Computed values

Task: estimate the DFT-LDA result for wurtzite cadmium(II) telluride (sheared by +3.6% between the [11-20] and [1-100] axes).
Answer: electron effective mass m* 0.06 m₀
Measurements on unstrained CdTe (zincblende, F-43m) find an electron mass of 0.1 m_e (300 K).

Task: estimate the DFT (PBEsol) result for GeSi₅ (space group P3m1, no. 156).
Answer: heat of formation 0.02 eV atom⁻¹

Q: What does r2SCAN meta-GGA give for SrAg₃Al₂ intermetallic (space group P6/mmm, no. 191)?
A: The volume is 20.7 Å3/atom.

Task: estimate the r2SCAN meta-GGA result for Zr4Te5S (space group C2/m).
Answer: unit-cell parameter a 17.54 Å, lattice parameter b 3.906 Å, lattice parameter c 8.013 Å, mass density 6.409 g cm⁻³, average distance from each atom to its closest neighbor 2.731 Å and cell angle beta (conventional cell) 102.4 °